Simulation summary

| Formula | Symmetry | Method | Remark | Energy of formation [eV/atom] |
|---|---|---|---|---|
| Tl4F3Br | Pmmm | vdW-DF-cx | - | -1.54 |
| Cu2SiTe3 | Cc | r2SCAN | - | -0.12 |
| Ti2Au2AlTl | P-4m2 | r2SCAN | - | -0.32 |
| ordered RuCoCuAl0.5Ga0.5 | P4mm | RPA@PBEsol | doubtful: it includes the strain energy of another functional's geometry | -0.02 |
| distrontium iridium tetroxide (Sr2IrO4) | I4/mmm | OFR2 | - | -2.05 |
| Ag3NbSe2Te2 | Fmm2 | PET-OMat-S (machine-learned potential) | - | -0.16 |
| CrNi4 | I4/m | rMS-RPBEl | doubtful: it includes the strain energy of another functional's geometry | 0.05 |
| ZrMnPt2 | P4/mmm | PET-OMat-S (machine-learned potential) | - | -0.77 |